Computed values

According to r2SCAN+rVV10 with HSE06 band edges, P-3m1 MgCl2(0001) on P42/mnm MgH2(110) has a VBO (MgCl₂ relative to MgH₂) of -1.90 eV and a CBO (MgCl₂ relative to MgH₂) of 0.223 eV. According to r2SCAN+rVV10 with HSE06 band edges, a tin(IV) fluoride (001) [I4/mmm]/potassium zinc fluoride (100) [Pm-3m] heterostructure has a VBO (SnF₄ relative to KZnF₃) of -4.32 eV and a CBO (SnF₄ relative to KZnF₃) of -5.16 eV. At the r2SCAN+rVV10 with HSE06 band edges level, a gallium nitride (10-10) [P6₃mc]/disilicon dinitride oxide (110) [Cmc2₁] heterostructure shows a VBO (GaN relative to Si₂N₂O) of 0.358 eV and a CBO (GaN relative to Si₂N₂O) of -3.09 eV. At the r2SCAN+rVV10 with HSE06 band edges level, a calcium sulfide (100) [Fm-3m]/lanthanum bromide (10-10) [P6₃/m] heterostructure, lattice match 2 shows a VBO (CaS relative to LaBr₃) of 2.34 eV and a CBO (CaS relative to LaBr₃) of 1.33 eV. At the r2SCAN+rVV10 with HSE06 band edges level, a zinc gallate (110) [Fd-3m]/zinc selenide (110) [F-43m] heterostructure shows a VBO (ZnGa₂O₄ relative to ZnSe) of -2.51 eV and a CBO (ZnGa₂O₄ relative to ZnSe) of -0.436 eV. At the r2SCAN+rVV10 with HSE06 band edges level, a NdRhO₃(100) [Pnma]/zirconia(100) [Pca2₁] heterostructure (remark: 4f levels left out) shows a VBO (NdRhO₃ relative to ZrO₂) of 1.76 eV and a CBO (NdRhO₃ relative to ZrO₂) of -1.47 eV. At the r2SCAN+rVV10 with HSE06 band edges level, a magnesium fluoride (100) [P4₂/mnm]/sodium fluoride (100) [Fm-3m] heterostructure shows a VBO (MgF₂ relative to NaF) of -1.42 eV and a CBO (MgF₂ relative to NaF) of -0.628 eV. At the r2SCAN+rVV10 with HSE06 band edges level, Ibam SiS2(010) on Pmc21 AlInN2(100) [wurtzite (11-20)] shows a VBO (SiS₂ relative to AlInN₂) of -1.27 eV and a CBO (SiS₂ relative to AlInN₂) of 0.0923 eV. According to r2SCAN+rVV10 with HSE06 band edges, Pa-3 MgSe2(110) on Fd-3m Si(110), fit 3 has a VBO (MgSe₂ relative to Si) of -0.677 eV and a CBO (MgSe₂ relative to Si) of 0.872 eV. According to r2SCAN+rVV10 with HSE06 band edges, a calcium fluoride (111) [Fm-3m]/RbLaO₂(0001) [R-3m] heterostructure has a VBO (CaF₂ relative to RbLaO₂) of -7.30 eV and a CBO (CaF₂ relative to RbLaO₂) of -2.55 eV. According to r2SCAN+rVV10 with HSE06 band edges, a zinc selenide (111)B [F-43m]/lanthanum oxysulfide (0001) [P-3m1] heterostructure, lattice match 3 has a VBO (ZnSe relative to La₂O₂S) of 0.240 eV and a CBO (ZnSe relative to La₂O₂S) of -1.50 eV. At the r2SCAN+rVV10 with HSE06 band edges level, F-43m BeSe(100) on F-43m BeTe(110) shows a VBO (BeSe relative to BeTe) of -1.05 eV and a CBO (BeSe relative to BeTe) of -0.0942 eV. At the r2SCAN+rVV10 with HSE06 band edges level, a titanium dioxide (112) [I4₁/amd]/barium telluride (100) [Fm-3m] heterostructure, lattice match 2 shows a VBO (TiO₂ relative to BaTe) of -3.33 eV and a CBO (TiO₂ relative to BaTe) of -1.78 eV. At the r2SCAN+rVV10 with HSE06 band edges level, a lithium fluoride (100) [Fm-3m]/platinum dioxide (110) [Pnnm] heterostructure shows a VBO (LiF relative to PtO₂) of -3.31 eV and a CBO (LiF relative to PtO₂) of 6.43 eV. According to r2SCAN+rVV10 with HSE06 band edges, a beryllium oxide (11-20) [P6₃mc]/silica(01-11) [P3₂21] heterostructure has a VBO (BeO relative to SiO₂) of -0.440 eV and a CBO (BeO relative to SiO₂) of 1.29 eV. At the r2SCAN+rVV10 with HSE06 band edges level, Fm-3m NaF(100) on Pc Ag2ZnSiS4(010) shows a VBO (NaF relative to Ag₂ZnSiS₄) of -2.94 eV and a CBO (NaF relative to Ag₂ZnSiS₄) of 2.92 eV. According to r2SCAN+rVV10 with HSE06 band edges, a hafnium disulfide (0001) [P-3m1]/beryllium selenide (111)A [F-43m] heterostructure has a VBO (HfS₂ relative to BeSe) of -1.31 eV and a CBO (HfS₂ relative to BeSe) of -2.80 eV. At the r2SCAN+rVV10 with HSE06 band edges level, a magnesium bromide (0001) [P-3m1]/indium antimonide (110) [F-43m] heterostructure shows a VBO (MgBr₂ relative to InSb) of -3.37 eV and a CBO (MgBr₂ relative to InSb) of 2.00 eV. According to r2SCAN+rVV10 with HSE06 band edges, a tin dioxide (100) [P4₂/mnm]/hafnium disulfide (0001) [P-3m1] heterostructure, lattice match 2 has a VBO (SnO₂ relative to HfS₂) of -2.26 eV and a CBO (SnO₂ relative to HfS₂) of -1.25 eV. According to r2SCAN+rVV10 with HSE06 band edges, a gallium nitride (11-20) [P6₃mc]/calcium cyanamide (01-12) [R-3m] heterostructure has a VBO (GaN relative to CaCN₂) of -0.216 eV and a CBO (GaN relative to CaCN₂) of -1.87 eV. At the r2SCAN+rVV10 with HSE06 band edges level, R-3m CdCl2(0001) on R-3c TeO3(0001), fit 2 shows a VBO (CdCl₂ relative to TeO₃) of 2.04 eV and a CBO (CdCl₂ relative to TeO₃) of 3.76 eV. According to r2SCAN+rVV10 with HSE06 band edges, a magnesium bromide (0001) [P-3m1]/AgScO₂(01-12) [R-3m] heterostructure has a VBO (MgBr₂ relative to AgScO₂) of -2.06 eV and a CBO (MgBr₂ relative to AgScO₂) of -0.126 eV. According to r2SCAN+rVV10 with HSE06 band edges, a strontium titanate (100) [Pm-3m]/germanium(110) [Fd-3m] heterostructure, lattice match 3 has a VBO (SrTiO₃ relative to Ge) of -3.25 eV and a CBO (SrTiO₃ relative to Ge) of -0.585 eV. According to r2SCAN+rVV10 with HSE06 band edges, a rubidium chloride (100) [Fm-3m]/lutetium nitride (100) [Fm-3m] heterostructure has a VBO (RbCl relative to LuN) of -4.35 eV and a CBO (RbCl relative to LuN) of 0.882 eV.